{"formula": "trigonal ordered In₀.₅Al₀.₅N", "sg": "#156", "case": "-0.8% isotropic strain within the (0001) plane", "xc": "SevenNet-l3i5 (machine-learned potential)", "E_strain [meV/atom]": 1.656, "mean in-plane stress σ_∥ (positive = tensile) [GPa]": -2.518}
{"formula": "fluorite-type lanthanum dihydride", "sg": "#225", "case": "+3% biaxial strain in (001), no Poisson relaxation", "xc": "SevenNet-0 (machine-learned potential)", "E_strain [meV/atom]": 10.28, "mean in-plane stress σ_∥ (positive = tensile) [GPa]": 3.465}